DFT results

Within r²SCAN, LaNiZnSn2 [P4/nmm] is found to have a volume of 21.6 Å³/atom.

Hf2CTe [R3m] was studied in r²SCAN, where its colour CIELAB (L*) equals 70, its colour CIELAB (a*) equals 2, its colour CIELAB (b*) equals 4 and its colour CIELAB (C*) equals 5.

TbCo12B6 [R-3m] was studied in r²SCAN, where its volume equals 9.8 Å³/atom.

Ba₆Au₂TlI₃ [C2/m] was studied in r2SCAN+rVV10, where its states at the Fermi level equals 0.45 per eV per atom.

Within r²SCAN, LaYNi4Sn2 [P-6m2] is found to have a bulk modulus of 82 GPa.

EuGa [C2/m] was studied in r²SCAN, where its interband ε2 (0.5 eV) equals 49, its interband ε2 (0.75 eV) equals 41, its interband ε2 (1 eV) equals 31, its interband ε2 (1.25 eV) equals 26, its interband ε2 (1.5 eV) equals 24 and its interband ε2 (2 eV) equals 18.

Sc₇BCl₁₂ [R3] was studied in r²SCAN, where its electrons per atom (filled shells, Sc 3d) equals 1.6, its band centre from the valence band top (filled shells, Sc 3d) equals -3.08 eV, its electrons per atom (filled shells, B 2p) equals 2.8, its band centre from the valence band top (filled shells, B 2p) equals -1.84 eV, its electrons per atom (filled shells, Cl 3p) equals 5.5 and its band centre from the valence band top (filled shells, Cl 3p) equals -5.68 eV.

Cs2TlBiO4 [I-4] was studied in r²SCAN, where its energy above hull equals 74 meV/atom, its cohesive energy equals 3.33 eV/atom, its density equals 6.54 g/cm³ and its formation energy with spin-orbit coupling equals -1.135 eV/atom.

La₂Pt₃CuP₄ [P-4m2] was studied in r²SCAN, where its wavelength (dip in reflectance) equals 570 nm and its reflectance (dip in reflectance) equals 39 %.

ScMgRhCu [F-43m] was studied in r²SCAN, where its plasma frequency equals 5.78 eV, its rms Fermi velocity equals 5.44 ×10⁵ m/s and its resistivity times mean free path equals 8.94 ×10⁻¹⁶ Ω m².

Within r²SCAN, Sc₄AuGa₃ [P4/mmm] is found to have a colour CIELAB (L*) of 80, a colour CIELAB (a*) of -1, a colour CIELAB (b*) of 4 and a colour CIELAB (C*) of 4.

Ti2Pd2Sn [R-3m] was studied in r²SCAN (remark: metallic, and in good metals electrons carry most of the heat), where its bulk over shear modulus equals 4.10, its longitudinal sound speed equals 4.77 km/s, its transverse sound speed equals 2.05 km/s, its mean sound speed equals 2.31 km/s, its Debye temperature equals 270 K and its minimum lattice thermal conductivity equals 0.76 W/(m K).

Ti₉NbAl₂ [P4/mmm] was studied in r²SCAN, where its mean Bader charge (Ti) equals 0.49 e, its mean Bader charge (Nb) equals -1.65 e and its mean Bader charge (Al) equals -1.38 e.

Within r²SCAN, BaU₂B₂O₁₀ [C2/m] is found to have an energy above hull of 0.0 meV/atom, a cohesive energy of 6.70 eV/atom, a density of 5.37 g/cm³ and a formation energy with spin-orbit coupling of -3.140 eV/atom.

Within r²SCAN, SrPd₂In₂ [Pnma] is found to have an electrons per atom (filled shells, Pd 4d) of 9.4, a band centre from the Fermi level (filled shells, Pd 4d) of -2.97 eV, an electrons per atom (filled shells, In 5s) of 1.3, a band centre from the Fermi level (filled shells, In 5s) of -5.59 eV, an electrons per atom (filled shells, In 5p) of 2.2 and a band centre from the Fermi level (filled shells, In 5p) of -2.53 eV.

Sr₂Ni₄Ga₃Sn [P-4m2] was studied in r²SCAN, where its mean Bader basin volume (Sr) equals 17.8 Å³, its mean Bader basin volume (Ni) equals 17.5 Å³, its mean Bader basin volume (Ga) equals 18.4 Å³ and its mean Bader basin volume (Sn) equals 22.9 Å³.